First-principles data

compound  system  method  remark  result
SiCH₃ + H → CH₄ + Si, all adsorbed, on Si-terminated HfSi(210) (axes b < c < a)  -  rev-vdW-DF2  this method missed its lab check; a lower path, on which other bonds change too, may exist  activation energy relative to the separately adsorbed reactants 1.97 eV
the reaction HCl* + O* → OH* + Cl* on Ru(0001) precovered with 9.8 O per nm²  1.02 nm² cell  r²SCAN+rVV10//rev-vdW-DF2  the same calculation in rev-vdW-DF2 missed its lab check on clean surfaces' barriers  activation energy relative to the separately adsorbed reactants 0.06 eV; reverse E_a relative to isolated adsorbed products 0.94 eV
reaction CH₂CH(CH)O* + O* → CHCH(CH)O* + OH* on the Rh(100) surface  -  RPBE//rev-vdW-DF2  -  activation energy relative to the separately adsorbed reactants 1.15 eV
the reaction RuH2(PF3)4* + H* → RuH(PF3)4* + H2* on Al-terminated RuAl(100) precovered with 13.6 H per nm²  1.61 nm² cell  r²SCAN+rVV10//rev-vdW-DF2  the same calculation in rev-vdW-DF2 missed its lab check on clean surfaces' barriers; an adsorbed state may be short-lived; it may split as it lands  activation energy relative to the separately adsorbed reactants 0.34 eV